{"compound": "Ni4Y3LaO10", "space_group": "Pm, #6", "method": "r²SCAN", "bulk modulus [GPa]": 164}